Calculated properties

We ran binary-encounter-Bethe (BEB) theory on G0W0 levels//ωB97X-D3(BJ) on gaseous ZnCl2(PH3) (name: dichloro(phosphine)zinc) (remark: not checked against measurements) and found that its energy of the electron-impact ionisation cross-section maximum is 71 eV.
We ran RPBE on r2SCAN geometries on the recoil ejection of HfBr3 from the surface of bare amorphous HfO2 plus 7.5 HBr/nm² (HfBr3 kicked collectively along the outward normal, 2 Hf–Br + 1 Hf–O bonds to the surface, Hf depth 1.29 Å below the top atom, cell area 1.19 nm², 0 K) (remark: not checked against measurements; a learned potential made the glass) and found that its unrelaxed removal energy of neutral HfBr3 (all atoms fixed) is 5.59 eV.
When interstitial H neighboring a missing P atom in GaP (charge -1, Cs symmetry, atom: the defect's H, with 1 Ga as neighbours) is calculated with r2SCAN, the largest eigenvalue of the on-site force-constant matrix (all other atoms held fixed) is 9.15 eV/Å², the on-site IFC (intermediate axis, other atoms fixed) is 1.29 eV/Å², the lowest eigenvalue of the single-atom Hessian (all other atoms frozen) is 0.97 eV/Å² and the ΔZPE (H − D, harmonic approximation) is 48 meV.
When dissolved Li in TiC (space group Fm-3m) (rich limits set by the pure elements or spontaneous vacancies, ignoring other compounds) is calculated with optB86b-vdW on r2SCAN geometries (remark: not checked against measurements), the activation energy for interstitial diffusion at equilibrium under Ti-rich conditions, referenced to the most stable site is 1.53 eV and the activation energy for interstitial diffusion at equilibrium under C-rich conditions, referenced to the most stable site is 1.53 eV.
We ran DD-PBE0 on HSE06 geometries on Ag on Zn's site next to a vacancy of O in wurtzite ZnO (space group P63mc) (charge +2, spin 1/2, about Cs symmetry, nucleus: O with 4 Zn at 1.90 to 2.08 Å, 3.02 Å from the atom with the most spin) and found that its ¹⁷O Fermi contact term is -10.4 MHz, its ¹⁷O anisotropic hfi parameter (A∥ − a)/2 is -2.42 MHz, its ¹⁷O C_Q is -0.82 MHz and its local spin population from Voronoi analysis is 0.015 electrons.
When the prereaction complex for the ligand exchange HfH2I2(g) + AlH3(g) → HfH3I(g) + AlH2I(g) (multiplicity: singlet) is calculated with ωB97X-D3(BJ), the scissile Hf–I bond distance is 2.67 Å, the Hf–I Mayer BO (bond cleaved in the reaction) is 1.19, the scissile Al–H bond distance is 1.66 Å, the Al–H Mayer BO (bond cleaved in the reaction) is 0.61, the Hf-H bond distance (bond that forms during the reaction) is 2.11 Å and the Mayer bond index of the Hf-H bond that the reaction creates is 0.33.
When Mg substituted at the Hf position in non-crystalline Hf41Si11N48 (mean of the per-site values) is calculated with r2SCAN (remark: not checked against measurements; a learned potential made the glass; sites were chosen for an easy hop of the host's atom), the E_bind to an adjacent Hf vacancy (> 0 for attraction) is -0.37 eV, the vacancy-mediated migration barrier into an adjacent Hf vacancy is 0.50 eV and the ΔE_a vs Hf self-diffusion, vacancy hop (barrier difference − binding) is -1.13 eV.
When the reaction Ge-S + HCl → Ge-Cl + H-S of one molecule with one Ge-S bond in a-GeS2 (one site chosen for a low-lying TS, d(Ge–S) = 2.35 Å, ∠Ge–S–Ge = 83°, 2 S on the attacked Ge, 2 Ge on the leaving S) is calculated with r2SCAN+rVV10 (remark: this method missed its lab check on reaction energies; a learned potential made the glass; the attacked bond doesn't fully break), the change in Gibbs free energy on reaction at 1 bar per gaseous species and 25 °C is -0.28 eV, the change in Gibbs free energy on reaction at 1 bar per gaseous species and 400 °C is 0.22 eV and the change in Gibbs free energy on reaction at 1 bar per gaseous species and 900 °C is 0.86 eV.
We ran RPBE on diffusion of Co along the fcc Ir Σ5 (210)[001] symmetric tilt GB (remark: the same calculation in r2SCAN missed its lab check) and found that its migration energy of the Co–vacancy pair on Ir sites along [001] is 1.46 eV, its migration energy of the Co–vacancy pair on Ir sites along [1-20] is 1.68 eV, its E_m^[001] (Co interstitial/interstitialcy) is 1.65 eV and its E_m^[1-20] (Co interstitial/interstitialcy) is 2.18 eV.
When Pt replacing Ga in GaN (charge +2, spin 1/2, about Cs symmetry, nucleus: Ga with 4 N at 1.93 to 2.02 Å, 3.27 Å from the atom with the most spin, mean of 2 alike) is calculated with r2SCAN on HSE06 geometries (remark: the isotropic part lacks core polarization; in a test radical the isotropic part was over 25% off the all-electron value), the isotropic hf interaction constant a of ⁶⁹Ga is 16.3 MHz and the Ga-69 dipolar hyperfine constant A_dip (A∥ = A_iso + 2A_dip) is 2.83 MHz.
We ran r2SCAN on an O atom (bonded to 4 Zn; 3.07 Å from the defect) at interstitial H (charge -1; as a hydroxyl; nearest metals Zn at 2.2 Å, Zn at 2.4 Å, Zn at 2.4 Å, Zn at 2.4 Å and Zn at 2.8 Å) in amorphous Ga-Zn oxide (Ga:Zn = 1:5) (remark: such values missed their lab check; a learned potential made the glass; it may ionize in a larger cell; metals trap two of the electrons, and in HSE06 such forms are almost never as stable as charge +1; includes a lasting rearrangement of the glass) and found that its ¹⁷O quadrupolar coupling constant C_Q is -3.06 MHz and its quadrupolar asymmetry parameter η_Q is 0.20.
We ran r2SCAN on Pt at the Ru/TiN coincidence phase boundary, (0001) plane of Ru against the Ti-terminated (111) plane of TiN (1 solute per 1.01 nm², 16:13 surface unit cell match, twist angle 13.9°, TiN strain 0.3% and 0.3%) (remark: not checked against measurements; an idealized interface, with no sites tried inside the TiN; the conductor would break within itself first) and found that its fracture-surface segregation energy of a solute from a substitutional site in bulk Ru to the TiN fracture surface, negative if bound is -1.14 eV.
When an unsupported (001) film with a thickness of 1.43 nm, made of Ru2Al3 (space group I4/mmm, No. 139) (atomic layers: 10, termination: Al on Ru (both surfaces), as-cut outer layer spacing: 1.26 Å) is calculated with PBEsol on rescaled r2SCAN geometries, the N(E_F) is 0.205 states/(eV atom).
We ran r2SCAN on an O atom (bonded to 3 Ga; 3.11 Å from the defect) at an O vacancy holding two H (charge 0; as two H on metals; the missing O was bonded to 2 Ga and 1 Zn; nearest metals Ga at 1.7 Å, Ga at 1.9 Å, Zn at 2.0 Å, Ga at 3.0 Å and Ga at 3.2 Å) in amorphous ternary oxide containing gallium and zinc in a mole ratio of 5 to 1 (remark: not checked against measurements; a learned potential made the glass; with the core hole its sign may differ) and found that its ΔE_B(O 1s, initial state) with respect to the pristine-film O average is -0.20 eV and its initial-state ΔBE(O 1s) vs. the same atom without the defect is -0.18 eV.
We ran PW6B95-D3(BJ)//ωB97X-D3(BJ) on the gas-phase reaction Sc(N(CH3)2)3 + CH3OH → Sc(N(CH3)2)2(CH3O) + HN(CH3)2 (remark: the same calculation in ωB97M-V missed its lab check on transition metals' reaction enthalpies) and found that its enthalpy change of the reaction at 298 K is -81.8 kJ mol⁻¹.
We ran harmonic transition-state theory on RPBE//rev-vdW-DF2 on the reaction SiI3OCH3* → SiI2OCH3* + I* on Si-terminated NbSi2(10-12) precovered with 11.7 O per nm² (1.53 nm² cell) (remark: the surface itself rearranges; the layer has a lower arrangement that the search missed; the layer rearranges into a higher form than its reference, and a lower one may exist; may include a further rebuilding of the surface; the reactant is unbound in this method, so this means little) and found that its log₁₀ of the forward rate constant k_f (s⁻¹) at 200 °C is 3.3, its log₁₀ of the forward rate constant k_f (s⁻¹) at 300 °C is 4.9 and its log₁₀ of the forward rate constant k_f (s⁻¹) at 400 °C is 6.1.
When an O atom (bonded to 3 Ga and 1 Zn; 2.35 Å from the defect) at interstitial H (charge -1; as H on metal; nearest metals In at 1.8 Å, Ga at 2.2 Å, Ga at 2.5 Å, Ga at 2.7 Å and In at 2.8 Å) in amorphous indium gallium zinc oxide with an atomic ratio of In:Ga:Zn = 1:4:1 is calculated with r2SCAN (remark: not checked against measurements; a learned potential made the glass; usually not the lowest form at this charge; includes a lasting rearrangement of the glass; without the cell's charged background, about 0.2 eV higher per unit of positive charge; with the core hole its sign may differ), the ΔE_B(O 1s, initial state) with respect to the pristine-film O average is 0.32 eV and the initial-state ΔBE(O 1s) vs. the same atom without the defect is 0.20 eV.
We ran harmonic transition-state theory on rev-vdW-DF2 on the decomposition of surface-bound cyclopentadienyl into an adsorbed CCHCHCHCH ring and one hydrogen adatom on the silicon-terminated (110) face of Mo5Si3 (remark: this method missed its lab check on barriers) and found that its log₁₀ of the forward rate constant k_f (s⁻¹) at 200 °C is 7.0, its log₁₀ of the forward rate constant k_f (s⁻¹) at 300 °C is 8.1, its log₁₀ of the forward rate constant k_f (s⁻¹) at 400 °C is 8.9 and its log10 of the site-normalized backward rate constant in s⁻¹ at unit coverages, 300 °C is 4.3.
We ran rev-vdW-DF2 on the cleavage reaction N2H4(a) → 2 NH2(a) on the CO-covered Mo(110) facet (7.1 CO per square nanometre) (cell cross-section 1.12 nm^2) and found that its d_TS(N–N) of the breaking bond is 1.91 Å, its rigid-slab imaginary frequency at the first-order saddle point, given as a positive number is 489 1/cm, its net charge on the adsorbate at the saddle point (Bader partitioning) is -0.14 e and its ΔZPE‡ (forward) is -0.14 eV.
We ran ωB97M-V/SMD//B3LYP-D4 on HF2⁻ attack on a SiF3-OSi(OH)3 cluster representing SiO2 with Si–O bond rupture in aqueous medium (2 additional explicit H₂O, etchant at 1 mol L⁻¹, associative reaction path) (remark: this method missed its lab check) and found that its activation free energy at 25 °C (largest rise from the reactants or any earlier minimum) is 25.7 kJ mol⁻¹ and its log10 of the per-bond transition state theory rate in s⁻¹ at 25 °C in 1 M etchant is 8.3.
When HfO2/GaN(0001) interface with a nearby oxygen vacancy (1.5 Å into the amorphous HfO2 from interface 2, the N face, (000-1), of GaN against HfO2, total charge +1, reaction: H in the O vacancy → the vacancy + H on a nearby anion) is calculated with HISS (remark: one path at one site in one model; not checked against measurements), the E_TS − E_IS is 2.17 eV, the back-reaction barrier, E_b,rev is 0.61 eV and the total-energy change from initial to final state is 1.56 eV.
When the ligand transfer F* + Al(C2H5)3 → C2H5* + AlF(C2H5)2, which hands C2H5 to a top Al atom (originally bonded to 5 F) on α-AlF3(01-12) at its fivefold site (1.92 nm² cell) is calculated with ωB97M-V//r2SCAN+rVV10 (remark: not checked against measurements; the product has a lower form), the ΔE_r from the lowest-energy bound state found to the separated products is 3.43 eV.
We ran r2SCAN+rVV10 on the initially bare SrO-terminated tetragonal SrTiO3(001) surface with 2 F in place of each of 0.8 O per nm² (1.21 nm^2 surface supercell) and found that its vacuum level offset between the modified and unmodified surfaces (modified minus unmodified), referenced to the bulk-like region of the slab is 0.63 eV.
When a Zn atom (neighbours O at 1.94, 1.97, 1.98 and 2.00 Å; nearest metal Ga at 3.00 Å; 2.6 Å from the defect) at interstitial H (charge +1; as a hydroxyl; nearest metals Ga at 2.5 Å, Ga at 2.5 Å, Zn at 2.6 Å, In at 2.7 Å and In at 2.7 Å) in amorphous indium gallium zinc oxide with an atomic ratio of In:Ga:Zn = 2:1:2 is calculated with LAK on r2SCAN geometries (remark: such values missed their lab check; a learned potential made the glass; includes a lasting rearrangement of the glass), the QCC C_Q for Zn-67 is 24.2 MHz and the quadrupolar asymmetry parameter η_Q is 0.21.